DFT results

F-decorated V_N near the interface between Si3N4 and the polar GaN surfaces, 5.1 Å into the amorphous Si3N4 from interface 1, the Ga face, (0001), of GaN against Si3N4; r2SCAN (remark: one site in one model; includes a wider rearrangement of the stack; its rebonding leaves an atom further out short of a bond; not checked against measurements); E_bind(F) referenced to F interstitial 4.7 Å deep in a-Si3N4, E_F = E_V of GaN, positive for binding: 2.45 eV